Computed values

intermetallic NiPd$_5$ (P4/nmm, #129), (001) slab
functional: r²SCAN
E$_{vac}$ − E$_F$: 5.06 eV

Li$_2$ZnFe$_2$(AsO$_3$)$_2$(OH)$_2$ (C2/m, #12)
functional: r²SCAN+U
heat of formation: -1.50 eV/atom

Zn$_3$O$_2$F$_2$ (F$\bar{4}$3m, #216)
functional: HSE06
computed band gap: 2.42 eV

K$_8$Ag$_8$Mg$_8$HfSn$_7$O$_{32}$ (P1, #1), (100) slab
functional: r²SCAN+rVV10
remark: may be polar
surface energy γ: 2.10 J/m^2

sodium niobium oxide (Na$_2$Nb$_4$O$_{11}$) (R$\bar{3}$c, #167)
functional: r²SCAN
magnetic moment per atom: 0.00 μB/atom

Li$_3$Mg$_5$Ti$_{14}$Si$_2$O$_{32}$ (P1, #1)
functional: r²SCAN+U
G-modulus: 69 GPa
modulus of elasticity in tension: 179 GPa

9R perovskite BaSiO$_3$
functional: r²SCAN
mass per unit volume: 5.98 g/cm³
decomposition energy (negative if stable): 256 meV per atom
cohesive energy E$_c$: 6.03 eV/atom
measured: BaSiO3 (monoclinic): density = 4.4 g/cm³

silver copper iodide (AgCu$_4$I$_5$) (I$\bar{4}$, #82)
functional: r²SCAN
G-modulus: 13 GPa
modulus of elasticity in tension: 34 GPa

barium tin oxide (BaSnO$_3$) (P6$_3$/mmc, #194)
functional: r²SCAN
heat of formation: -2.43 eV/atom

gallium chromium sulfide (Ga$_2$Cr$_{11}$S$_{16}$) (C2/m, #12)
functional: HSE06
computed band gap: 0.00 eV

Na2Zr3As3S2 (I4/mmm), face: (0 0 1)
functional: r²SCAN+rVV10
Wulff-shape surface energy Σγ_hkl A$_{hkl}$/ΣA_hkl: 0.50 J/m^2
area fraction of the dominant facet family in the Wulff shape: 49 %
equilibrium morphology flatness: 2.03
elongation ratio of the Wulff shape: 1
particle sphericity from the Wulff construction: 0.78
formation energy E$_f$ of 5 nm NPs: -1.240 eV/atom

TlCu$_{16}$Ga$_7$B$_8$S$_{32}$ (P$\bar{4}$, #81)
functional: r²SCANh
computed band gap: 2.08 eV